DFT results

We ran DFT (PBEsol) on a neutral S interstitial in Sr3SSe2 in P-3m1 (24-atom cell) and found that its theoretical largest energy gap near the Fermi level is 2.077 eV and its theoretical occupied-unoccupied gap is 2.077 eV.